First-principles data

Within RPBE on rescaled rev-vdW-DF2 geometries, O diffusion into the Al-terminated NiAl(100) surface (1.5 O atoms/nm², from the lowest-energy site within 2.15 Å below the surface to the lowest-energy site at a depth of 2.15–4.3 Å) (remark: not checked against measurements) is found to have an overall barrier (without zero-point energy) of 0.51 eV. Within G0W0@ωB97X-D3(BJ)//ωB97X-D3(BJ), gaseous Ni(CO)2(OH2) (name: aquadicarbonylnickel) (remark: not checked against measurements) is found to have a binding energy of occupied level 13 (counted from the highest, with levels of like energy grouped) of 34.0 eV. the prereaction complex for gas-phase formation of Hf(NH2)3Cl and HCl from Hf(NH2)2Cl2 and NH3 by protonolysis (total electron spin 0) was studied in PW6B95-D3(BJ)//ωB97X-D3(BJ) (remark: not checked against measurements), where its enthalpy at 298 K relative to the separated reactants equals -76.7 kJ/mol. Within DFT (PBEsol), the band of the O-H stretch of hydrogen-bonded OH bonded to Si (one mode per cell) at the reacting site after the step O-HfBr3* + NH3 → O-HfBr2(NH2)* + HBr (earlier: HfBr4 binds at O-H and loses Br as HBr) on α-cristobalite SiO2(101) with 4.9 single silanols per nm² (1.6 nm² cell) (remark: such values missed their lab check in r2SCAN+rVV10; another conformer than in r2SCAN+rVV10; the product may have lower forms) is found to have a harmonic wavenumber of 2748 cm-1. Within r²SCAN+rVV10, the reaction I* + H* → HI(g) (recombinative desorption) at the two atoms of one dimer (Si-I and Si-H) on otherwise chlorine-terminated Si(001)-2×1 surface (simulation cell of area 2.36 nm²) (remark: the saddle may be that of another motion) is found to have a I-H distance at the transition state (a bond that the reaction forms) of 1.62 Å, a Si-H distance at the transition state (a bond that the reaction breaks) of 3.50 Å and a Si-I distance at the transition state (a bond that the reaction breaks) of 2.80 Å. The ligand transfer F* + Hacac → acac* + HF, which hands acac to a top Zn atom (originally bonded to 5 F) on ZnF2 surface with (110) orientation (cell area 1.65 nm²) was studied in RPBE//r²SCAN+rVV10 (remark: r2SCAN+rVV10 missed its lab check on barriers; a lower path may exist; the product has a lower form), where its overall barrier (largest rise from any state to a later one, desorption included) equals 1.12 eV. gaseous MgPh2 (name: diphenylmagnesium) was studied in binary-encounter-Bethe (BEB) theory on Hartree-Fock orbitals with an ωB97M-V threshold (remark: not checked against measurements), where its electron energy at the peak of the ionization cross section equals 69 eV. Within HSE06 on r²SCAN geometries, one extra W atom in 7% F fluorosilicate glass (SiOF) (charge state q = 0, lowest-energy site per supercell, averaged over supercells) (remark: not checked against measurements; the glass is a bond-switching model) is found to have a solution energy (against a free W atom) of -1.40 eV. A pair made of a magnesium-for-silicon substitution and a nitrogen-for-carbon substitution in 4H-carborundum (4H polytype, charge 0, spin 1/2, on the hexagonal site of C and the quasi-cubic site of Si, about C1 symmetry, nucleus: C with 4 Si at 1.88 to 1.90 Å, 2.88 Å from the atom with the most spin, the lower in isotropic coupling's size of 2 such) was studied in hybrid DFT (HSE06), where its principal ¹³C hyperfine value (smallest in size) equals 6.01 MHz, its principal ¹³C hyperfine value (middle in size) equals 6.18 MHz, its principal ¹³C hyperfine value (largest in size) equals 25.9 MHz and its core-polarization part of the isotropic ¹³C hyperfine coupling equals -7.13 MHz. Within DFT (PBEsol), perovskite (SrTiO3)_8 containing 4 Sr-site Bi and 4 Ti-site Sc (unstressed Cc phase, one quasi-random configuration, a ≤ b ≤ c in the pseudocubic frame) (remark: the same calculation in r2SCAN+rVV10 missed its lab check; the cell is polar, so this may be a frozen ferroelectric's response; omits the quantum motion that keeps real SrTiO3 non-polar) is found to have a soft-mode frequency along a of 50 cm-1, a soft-mode frequency along b of 50 cm-1, a soft-mode frequency along c of 50 cm-1, a soft-mode share of the ionic permittivity along a of 0.18, a soft-mode share of the ionic permittivity along b of 0.11 and a soft-mode share of the ionic permittivity along c of 0.11. Within r²SCAN with semicore states, an O atom (bonded to 4 In at 2.12 to 2.26 Å) in amorphous indium-zinc oxide (2:1 In:Zn) (pristine, quenched model 7) (remark: such values missed their lab check; a learned potential made the glass) is found to have a quadrupole coupling C_Q of ¹⁷O of -0.73 MHz. An O atom (bonded to 1 In and 2 Ga; 2.77 Å from the defect) at an O vacancy holding one H (charge -1; as H on metal; the missing O was bonded to 3 Ga; nearest metals Ga at 1.8 Å, Ga at 1.8 Å, Ga at 2.0 Å, Ga at 3.3 Å and Ga at 3.6 Å) in amorphous indium-gallium oxide (1:5 In:Ga) was studied in DFT (r2SCAN) (remark: not checked against measurements; a learned potential made the glass; metals trap two of the electrons, and in HSE06 such forms are almost never as stable as charge +1; without the cell's charged background, about 0.2 eV higher per unit of positive charge; with the core hole its sign may differ), where its initial-state O 1s binding-energy shift (relative to its element's mean in the defect-free film) equals -0.39 eV and its initial-state O 1s binding-energy shift (relative to the same atom without the defect) equals -0.12 eV. a single Ag adatom on Ti(0001) with both in-plane lattice constants reduced by 1.5% was studied in DFT (PBEsol) (remark: the same calculation in r2SCAN+rVV10 missed its lab check on metal adatoms; the program warned about an electronic state), where its adsorption energy from the free atom (negative if bound) equals -3.316 eV. Within optB88-vdW on rev-vdW-DF2 geometries, an ordered monolayer of the carboxylic acid C9H18O2 (R-COOH → RCOO* + H*, R = octyl, H* on a surface anion) on clean RuO2(110) (coverage 2.55 molecules nm⁻², 1 per surface cell) (remark: not checked against measurements; r2SCAN+rVV10's magnetism here may be an artefact; without spin, though the layer may be magnetic) is found to have a reaction energy per molecule (from the uncoated surface and the gas, negative if favourable) of -3.55 eV. An In atom (bonded to 6 O; 3.50 Å from the defect) at an O vacancy (charge +2; the missing O was bonded to 3 In and 1 Zn; nearest metals In at 2.2 Å, In at 2.3 Å, Zn at 2.7 Å, In at 2.7 Å and In at 3.4 Å) in amorphous indium-zinc oxide (5:1 In:Zn) was studied in LAK on r²SCAN geometries (remark: such values missed their lab check, which had only other elements; a learned potential made the glass), where its quadrupole coupling C_Q of ¹¹⁵In equals -80 MHz. a bilayer of PtSSe (S-Pt-Se from the bottom) on PtSe2 in AbC AbC stacking (sites lettered from the bottom, anions in capitals, strained to a common lattice) was studied in optB86b-vdW (remark: not checked against measurements; sensitive to the choice of valence shells), where its interlayer spacing between the facing atomic planes equals 2.456 Å. an isolated system of one neutral rhenium atom and one neutral thallium atom (lowest state found, positive when the dipole vector (− to +) points toward Tl) was studied in scalar-relativistic r²SCAN, where its dipole moment (1.6 Å apart) equals -0.31 D, its dipole moment (1.8 Å apart) equals 0.29 D, its dipole moment (2 Å apart) equals -0.77 D, its dipole moment (2.2 Å apart) equals -0.61 D, its dipole moment (2.4 Å apart) equals 0.06 D and its dipole moment (2.6 Å apart) equals 0.16 D. Within PBEsol on r²SCAN geometries, beryllium interstitial migration in Ta2N (tantalum heminitride) (P-31m, trigonal) (remark: not checked against measurements) is found to have a migration barrier (within the (001) plane) of 2.31 eV, a upper bound on the migration barrier (in all three dimensions) of 3.37 eV and a solution energy at the highest saddle (against bulk Be) of 4.57 eV. Within optB86b-vdW, AbbA/CaB-stacked ZrSSe over GaSe (S, Zr and Se planes from the bottom up) (stacking sequence read from the bottom up, capital letters denote anions, lattice-matched by strain) (remark: not checked against measurements) is found to have a valence band maximum relative to the vacuum above of -5.951 eV and a conduction band minimum relative to the vacuum above of -5.330 eV. Within DFT (r2SCAN), an O atom (bonded to 4 In; 3.56 Å from the defect) at an O vacancy holding one H (charge +1; as H on metal; the missing O was bonded to 3 In and 1 Ga; nearest metals In at 2.0 Å, In at 2.4 Å, Ga at 2.5 Å, In at 2.6 Å and In at 2.8 Å) in amorphous indium-gallium oxide (3:1 In:Ga) (remark: such values missed their lab check; a learned potential made the glass; includes a lasting rearrangement of the glass; the sign means little, as η is near 1) is found to have a quadrupole coupling C_Q of ¹⁷O of 1.95 MHz and a field-gradient asymmetry η of 0.96. An O atom (of a hydroxyl; neighbours Ga at 1.90 Å (which has 4 O), Ga at 1.91 Å (4 O); H at 0.973 Å; 0.97 Å from the defect) at an O vacancy holding two H (charge +2; as one H on metal and a hydroxyl; the missing O was bonded to 2 Ga and 1 Zn; nearest metals Ga at 1.8 Å, Ga at 2.1 Å, Zn at 2.5 Å, Ga at 2.9 Å and Ga at 3.1 Å) in amorphous gallium-zinc oxide (5:1 Ga:Zn) was studied in DFT (r2SCAN) (remark: not checked against measurements; a learned potential made the glass; without the cell's charged background, about 0.2 eV higher per unit of positive charge; with the core hole its sign may differ), where its initial-state O 1s binding-energy shift (relative to its element's mean in the defect-free film) equals 1.37 eV and its initial-state O 1s binding-energy shift (relative to the same atom without the defect) equals 1.38 eV. A Ga atom (bonded to 5 O at 1.92 to 2.13 Å) in amorphous indium-gallium oxide (2:1 In:Ga) (pristine, quenched model 7) was studied in r²SCAN with semicore states (remark: such values missed their lab check; a learned potential made the glass), where its quadrupole coupling C_Q of ⁷¹Ga equals 23.9 MHz. Within hybrid DFT (HSE06), a Ga dangling bond (backed by two As and one O) with Si in place of the Ga near the interface of Al2O3 on cation-terminated In0.5Ga0.5As(001) (within In0.5Ga0.5As at 0.3 Å from interface 2, formed by Al2O3 and the lower In0.5Ga0.5As(001) surface ending in a cation plane) (remark: one site in one model) is found to have a net spin moment (charge state +1) of 1 μB, a length of the Si atom's shortest bond, to O (charge state +1) of 1.623 Å, an intrinsic atomic orbital (IAO) charge of the Si atom (charge state +1) of 0.71 e and a largest Hirshfeld spin of one atom, on Si (charge state +1) of 0.50 μB. Chlorine interstitial migration in W2C (tungsten semicarbide) (P-31m, trigonal) (direction of highest diffusivity, in the (001) plane, exposed to Cl2 at 1 bar, treated as a dilute solid solution with no compound precipitation) was studied in PBEsol + harmonic transition-state theory on rescaled r²SCAN geometries and vibrations (remark: not checked against measurements; reaching this path from the most stable site may cost more), where its log10 of the permeability in atoms/(m s) (100 °C) equals -65.9, its log10 of the permeability in atoms/(m s) (400 °C) equals -29.0 and its log10 of the permeability in atoms/(m s) (800 °C) equals -11.8.